Simulation summary

3C-silicon carbide, sulfur replacing carbon, charge state +1, 1 unpaired electron, free-carrier scattering neglected, defect concentration 1 × 10²⁰ cm⁻³, T = 300 K, RTA | r²SCAN + T-matrix and Boltzmann transport (remark: this method missed its lab check on dopants that give free carriers; the defect's scattering is probably a little low; leaves out scattering by the defect's spin or reorientation; may not be converged in the phonon mesh; sensitive to a small gap between the defect's levels) | phonon frequency (below which 50% of the heat is carried) 3.4 THz | phonon mean free path (below which 50% of the heat is carried) 1200 nm